DFT results

bare, unpassivated (-111) surface of the monoclinic polymorph of HfO₂, F atom (bonded to Xe, and to Hf of the surface) of intact adsorbed XeF2, coverage 0.76 per nm² | r2SCAN+rVV10 (remark: at best metastable, as a reacted form is lower) | d(F–Xe) 2.10 Å | d(F–Hf_surf) 2.24 Å | vertical position with respect to the top non-H surface atom prior to adsorption 0.8 Å